- antifluorite sodium oxide: r²SCAN theoretical density 2.48 g cm⁻³, E_hull (compound itself excluded from the hull) -383 meV per atom, cohesive energy Ec 3.02 eV/atom [observed: density = 2.39 g/cm³ (fluorite, X-ray), cohesive energy = 210.3 kcal/mol (experimental atomization energy per formula unit)]
- monoclinic In20As9N11 in P2_1, NM calculation: r2SCAN+rVV10 theoretical density 6.11 g cm⁻³, cohesive energy Ec 3.51 eV/atom, N(EF) 0.004 per eV per atom
- InSi3N5 in P212121: r²SCAN theoretical density 4.24 g cm⁻³, E_hull (compound itself excluded from the hull) 60 meV per atom, cohesive energy Ec 5.44 eV/atom
- rhombohedral BaIn2Sn2Sb2 in R-3m: r2SCAN+rVV10 theoretical density 5.71 g cm⁻³, E_hull (compound itself excluded from the hull) -1 meV per atom, cohesive energy Ec 3.31 eV/atom, N(EF) 0.00 per eV per atom